ordered Ga<sub>0.125</sub>Al<sub>0.875</sub>N in Cm, #8, Sn<sub>Al</sub> center, an ordered alloy, on the 4b site with 4 N neighbours at a mean 1.89 Å
functional: DD-RSH-CAM
remark: this method missed its lab check
(+1/-1) thermodynamic transition level above the valence band edge: 5.04 eV
(+1/-1) thermodynamic transition level below the conduction band edge: 0.94 eV

perovskite KNbO3, (001) film at +2% biaxial strain, space group Amm2
functional: r2SCAN+rVV10
remark: not checked against measurements
O contribution to the valence band maximum: 1
Nb contribution to the conduction band minimum: 0.85
O contribution to the conduction band minimum: 0.13

ring opening of Si(OH)<sub>2</sub>O(SiH<sub>2</sub>O)<sub>2</sub>, a cluster model of strained SiO<sub>2</sub>, by HF<sub>2</sub>⁻ in aqueous solution at the Si–O bond of Si(OH)<sub>2</sub>-O, 3 further explicit waters, etchant at 1 mol/L, associative path
functional: ωB97M-V/SMD//B3LYP-D4
remark: this method missed its lab check
electronic energy of the reactant complex relative to the isolated reactants: -53.1 kJ/mol
ΔE‡_el (separated reactants → TS1, Si-F bond formation): -29.5 kJ/mol
electronic energy of INT (adduct) relative to infinitely separated reactants: -44.8 kJ/mol
electronic energy of TS2 (Si-O bond cleavage and H transfer) relative to the separated reactants: -35.5 kJ/mol
electronic energy of the post-reaction complex with respect to the separated reactants: -78.1 kJ/mol

MoP in P-6m2, slip by 1/3[11-20] on (0001)
functional: r²SCAN
slip vector magnitude: 3.236 Å